Task: estimate the r²SCAN result for Pb4SnSe3Te2 (space group R3m).
Answer: calculated band-gap energy 0.55 eV